Relaxed structures from a DFT study of the aqueous oxidation of the Si-Si bond of SiF3-SiH2SiH3 (a cluster model of silicon) by H2O2; 3 further explicit waters, multistep oxidation

They can include metastable forms and fragments. Learned potentials proposed many of the starting structures.

The reactants' complex (3 F, 13 H, 5 O and 3 Si atoms, singlet), relaxed in B3LYP-D4 in a continuum of water:
24
pbc="F F F"
F -1.813 0.142 -0.792
Si -0.982 -1.148 -1.271
F -2.103 -1.956 -2.116
F -0.808 -2.1 0.011
Si 0.892 -0.8 -2.604
Si 2.759 -1.836 -1.623
O 0.866 0.174 0.125
O 1.225 -0.274 1.443
O 0.112 2.68 0.522
O -1.173 -0.419 2.634
O -2.228 2.033 1.858
H 0.576 -1.354 -3.948
H 1.067 0.668 -2.726
H 3.502 -2.62 -2.644
H 2.322 -2.757 -0.545
H 3.665 -0.808 -1.055
H 0.638 1.144 0.258
H 0.336 -0.376 1.893
H -0.724 2.55 1.029
H 0.697 3.174 1.117
H -1.697 -1.123 2.221
H -1.621 0.419 2.374
H -2.521 2.6 2.588
H -2.987 1.987 1.254

The products' complex (3 F, 13 H, 5 O and 3 Si atoms, singlet), relaxed in B3LYP-D4 in a continuum of water:
24
pbc="F F F"
F -2.123 -2.701 -1.261
Si -1.409 -1.371 -0.622
F -0.847 -2.302 0.667
F -2.036 -0.45 -1.926
Si 0.775 0.017 -2.236
Si 0.288 2.246 -1.677
O 0.16 -1.028 -1.09
O -2.216 -0.389 0.474
O 1.439 0.655 2.15
O 2.084 -1.38 0.821
O -0.987 0.492 2.687
H 2.247 -0.183 -2.193
H 0.306 -0.34 -3.597
H 0.994 3.172 -2.603
H -1.168 2.537 -1.732
H 0.767 2.519 -0.293
H 1.559 1.427 1.567
H -2.719 0.332 0.067
H 1.725 -0.199 1.61
H -1.475 0.132 1.896
H 1.36 -1.437 0.15
H 2.015 -2.187 1.355
H -1.139 -0.142 3.406
H 0.401 0.581 2.38

An intermediate (3 F, 13 H, 5 O and 3 Si atoms, singlet), relaxed in B3LYP-D4 in a continuum of water:
24
pbc="F F F"
F 1.871 -2.005 1.825
Si 1.254 -0.908 0.779
F 2.243 -1.486 -0.473
F 0.115 -0.416 1.988
Si 2.072 1.269 0.529
Si 0.863 2.241 -1.235
O -1.552 1.694 2.29
O -2.51 1.519 1.234
O -0.109 -1.481 -0.12
O -2.518 -1.127 0.453
O -0.064 -2.538 -2.443
H 1.896 2.098 1.751
H 3.515 1.264 0.165
H 1.363 3.599 -1.581
H -0.574 2.362 -0.869
H 0.954 1.385 -2.448
H -0.952 0.919 2.175
H -2.127 2.033 0.497
H -1.112 -1.344 0.161
H -0.03 -1.905 -1.052
H -2.594 -0.193 0.762
H 0.463 -3.354 -2.479
H 0.338 -1.953 -3.107
H -2.806 -1.675 1.2

The products' complex (3 F, 13 H, 5 O and 3 Si atoms, singlet), relaxed in B3LYP-D4 in a continuum of water:
24
pbc="F F F"
F -2.057 -2.625 0.009
Si -1.194 -1.364 0.437
F -1.912 -0.749 1.709
F 0.205 -1.935 0.922
Si -0.703 0.555 -2.103
Si 0.318 -0.866 -3.668
O -1.06 -0.331 -0.735
O -1.581 2.649 0.9
O 2.316 -0.025 -0.234
O 0.724 1.349 1.607
O 0.499 -0.324 3.831
H 0.167 1.683 -1.706
H -1.992 1.088 -2.606
H 1.535 -1.487 -3.085
H 0.697 -0.086 -4.875
H -0.629 -1.942 -4.063
H -0.779 2.118 1.126
H -2.282 1.995 0.761
H 3.268 0.113 -0.112
H 2.19 -0.977 -0.093
H 0.667 0.77 2.399
H 1.299 0.873 0.969
H 0.731 0.1 4.672
H -0.43 -0.581 3.937

An intermediate (3 F, 13 H, 5 O and 3 Si atoms, singlet), relaxed in B3LYP-D4 in a continuum of water:
24
pbc="F F F"
F -1.3 3.055 0.776
Si -0.13 1.928 0.426
F -1.063 1.076 -0.598
F 0.818 2.968 -0.388
Si 0.173 1.184 2.623
Si -1.343 -0.56 3.046
O 1.379 0.648 -0.121
O 1.223 -0.687 0.371
O -0.868 -1.781 -0.932
O -0.154 -0.909 -3.467
O 1.956 0.462 -2.555
H 1.569 0.768 2.898
H -0.164 2.327 3.514
H -2.686 -0.184 2.528
H -0.914 -1.815 2.379
H -1.458 -0.812 4.507
H 1.644 0.561 -1.137
H 0.439 -1.056 -0.129
H -1.693 -1.359 -0.639
H -0.982 -2.727 -0.748
H -0.467 -1.313 -2.625
H 0.027 -1.656 -4.058
H 1.224 -0.076 -2.969
H 2.772 -0.042 -2.7

An intermediate (3 F, 13 H, 5 O and 3 Si atoms, singlet), relaxed in B3LYP-D4 in a continuum of water:
24
pbc="F F F"
F 0.509 1.556 -1.927
Si -0.052 0.035 -2.258
F -1.446 0.689 -2.974
F 0.521 -0.452 -3.713
Si -1.441 -1.213 -0.816
Si -2.507 0.261 0.67
O 2.658 -0.288 -1.877
O 1.343 -0.711 -1.397
O 1.753 -0.074 1.067
O 1.08 2.378 0.727
O 0.275 -1.262 2.816
H -2.488 -1.875 -1.643
H -0.744 -2.269 -0.036
H -3.409 -0.465 1.605
H -1.508 1.007 1.479
H -3.321 1.249 -0.087
H -0.289 -0.628 3.289
H 1.156 -0.546 1.75
H 1.486 0.918 1.029
H 1.556 -0.429 0.129
H 0.252 2.583 1.192
H 0.83 2.318 -0.215
H 0.813 -1.683 3.506
H 2.973 -1.099 -2.314
